Calculated properties

When CaPt₂GeSi (No. 129) is calculated with DFT-r2SCAN (remark: elastically unstable), the density is 9.77 g cm⁻³.